First-principles data

In2SiTe in #122 by r2SCAN+rVV10 => density 5.08 g/cm³, energy above competing phases 81 meV/atom, cohesive energy 3.29 eV/atom
tetragonal scheelite BVO by HSE06 => calculated band gap 3.29 eV
Sc3TiO6 in #146, reaction: anode_Li by the RPA on a reaction (on r2SCAN's orbitals, with some energies from r2SCAN) (remark: from its rivals) => mean voltage with Li down to 0.05 V by the RPA 0.88 V
h-ditungsten trinitride by r2SCAN => formation energy -0.19 eV per atom
CuCd2GaTe4 in #121 by HSE06, with r2SCAN's spin-orbit correction => calculated band gap in the cell 1.14 eV
Ba2O(SeO4) in #12 by r2SCAN => volume 18.7 Å³ per atom
Cu2CdSiTeS3 in Cm by r2SCAN => density 4.83 g/cm³, energy above competing phases 58 meV/atom, cohesive energy 3.58 eV/atom
Ca6ZrS8 in #225 by r2SCAN => shear modulus 37 GPa, Young's modulus 91 GPa
BaCaMgP2 in #36 by diffusion Monte Carlo on cohesion (with LDA's fixed nodes, against r2SCAN) => correction by diffusion Monte Carlo to the cohesive energy -0.16 eV per atom
ordered ZnSe0.8S0.2 in #160 by HSE06 => formation energy -0.89 eV per atom
thallium bismuth telluride (TlBiTe2) in #166 by r2SCAN+rVV10 => shear modulus 20 GPa, Young's modulus 51 GPa
Mn12Fe17 in #217 by r2SCAN => magnetic moment 1.58 μB per atom
Ti4Tc3Pt in #47, (112) surface plane by r2SCAN => work function 4.47 eV
Ni5O4(AsO4)2 in C2/m, (130) surface by r2SCAN => work function 5.96 eV
Mg4Pt2Ag in #166 by r2SCAN => bulk modulus 88 GPa
Ba2Ca2As2O in I4/mmm by r2SCAN => volume 26.9 Å³ per atom
LiSrAs in #62, (101) surface plane by r2SCAN => surface energy 0.75 J/m²
HgCd4S5 in R3m by r2SCAN => volume 25.5 Å³ per atom
SrLaMnSbO6 in Pc by r2SCAN => formation energy -2.64 eV per atom
Li8Mn5O10 in #1 by r2SCAN+U => volume 9.7 Å³ per atom
Ba2Sr(CO3)3 in #186 by r2SCAN => shear modulus 25 GPa, Young's modulus 65 GPa
L12 Ni3Pt in Pm-3m, (111) surface by r2SCAN => work function 4.91 eV
Cs2Hg3I8 in #8, gap: HSE06, wavelength: 589, thickness: 500 by r2SCAN => calculated Kane energy of the transition across the least direct gap 1.51 eV
SbAsTe3 in #12 by the RPA on formation and cohesion (on r2SCAN's orbitals) => cohesive energy by the RPA 2.48 eV per atom, formation energy by the RPA -0.04 eV per atom